At the PBEsol level, AlYZn$_2$ (space group No. 225) shows a resistivity ρ at 300 K of 23.2 μΩ-cm.

At the PBEsol level, AlHLaSi (space group No. 156) shows a resistivity ρ at 300 K of 26.5 μΩ-cm.

According to r2SCAN, BaGa$_4$ (space group No. 139) has a resistivity ρ at 300 K of 21.6 μΩ-cm.

According to r2SCAN, ScPd (space group Pm-3m) has a resistivity ρ at 300 K of 10.8 μΩ-cm.

At the PBEsol level, Cd$_2$Lu (space group No. 191) shows a resistivity ρ at 300 K of 15.6 μΩ-cm.

According to PBEsol, NbW (space group No. 74) has a resistivity ρ at 300 K of 5.0 μΩ-cm.

At the PBEsol level, Cu$_2$KP$_2$Sr (space group No. 164) shows a resistivity ρ at 300 K of 15.0 μΩ-cm.

At the PBEsol level, Ga$_2$Sr (space group No. 191) shows a resistivity ρ at 300 K of 31.3 μΩ-cm.

According to PBEsol, ScSe (space group No. 194) has a resistivity ρ at 300 K of 34.3 μΩ-cm.

According to PBEsol, Be$_3$Cu$_2$Zr (space group No. 191) has a resistivity ρ at 300 K of 16.9 μΩ-cm.

According to r2SCAN, Al$_7$Li (space group No. 123) has a resistivity ρ at 300 K of 4.6 μΩ-cm.

According to r2SCAN, Ga$_2$Th (space group No. 191) has a resistivity ρ at 300 K of 21.5 μΩ-cm.